Simulation summary

## zinc-blende GaP (space group F-43m), (311) surface
r2SCAN results
remark: may be polar
surface formation energy: 1.14 J m⁻²
measured: GaP (F-43m): surface energy = 2.6 J/m² (single crystal, (100) face, indentation bend fracture)

## hexagonal PdPb (space group P63/mmc, no. 194)
r2SCAN results
solar absorptance of a flat surface: 25 %
−Re(ε)/Im(ε) at a wavelength of 633 nm: 1.66
reflectivity at 633 nm: 78 %
visible light transmittance of a film 10 nm thick: 35 %

## tetragonal YPd2Si2 (space group I4/mmm, no. 139)
r2SCAN results
minimum over directions of the r2SCAN phonon-limited resistivity ρ at 300 K: 8.70 micro-ohm cm
r2SCAN electrical resistivity anisotropy ratio (max/min): 2.41
electrical resistivity due to phonon scattering at 77 K, calculated with Ziman's formula and the r2SCAN functional: 2.28 micro-ohm cm
phonon-limited TCR at 300 K: 0.37 % per K
Drude relaxation time at 300 K (r2SCAN): 11.0 fs
intraband plasma energy at the r2SCAN level: 5.57 eV

## rhombohedral RbBiSe2 (space group R-3m, no. 166)
r2SCAN+rVV10 results
ΔH_f: -0.92 eV per atom

## trigonal SrTlGe (space group P3m1, no. 156)
r2SCAN results
magnetic moment: 0.00 μB/atom

## tetragonal KCuH2 (space group I4/mcm, no. 140)
HSE06 results
calculated bandgap energy: 1.39 eV

## orthorhombic RbSm2CuS4 (space group Cmcm, no. 63)
PBEsol, harmonic results
PBEsol ⟨F⟩ of Rb: 39 N/m

## cubic pyrochlore Pb2Ta2O7
HSE06 results
remark: without LO-TO splitting
highest Γ-point phonon frequency: 857 1/cm

## BaLa2Se4 (space group I-42d)
r2SCAN+rVV10 results
ρ: 6.13 g/cc
E_compound − E_competing phases: -11 meV/atom
cohesive energy: 5.45 eV per atom

## hexagonal BiNbS2 (space group P63/mmc, no. 194)
r2SCAN results
ΔH_f: -0.95 eV per atom

## hexagonal ThRh4Si6 (space group P-6m2, no. 187)
anisotropic Eliashberg theory in PBEsol results
T_c obtained by solving the anisotropic Eliashberg equations: 3.2 K

## rhombohedral Li3SnSb3Te7 (space group R3, no. 146)
r2SCAN, averaged at 300 K results
average hole effective mass: 0.27 m_0

## monoclinic Pb2LuSbO6 (space group C2/c, no. 15)
r2SCAN results
ρ: 9.50 g/cc
E_compound − E_competing phases: 17 meV/atom
cohesive energy: 5.02 eV per atom

## tetragonal CsTaO2F2 (space group P4/mmm, no. 123)
HSE06 results
calculated minimum direct band gap: 4.44 eV
ρ: 6.17 g/cc

## trigonal LiAlW2N4 (space group P-3m1, no. 164)
DD-r2SCANH with spin-orbit coupling results
calculated bandgap energy: 0.90 eV

## cubic Ta3Co3Sb4 (space group I-43d, no. 220)
r2SCAN results
magnetic moment: 0.00 μB/atom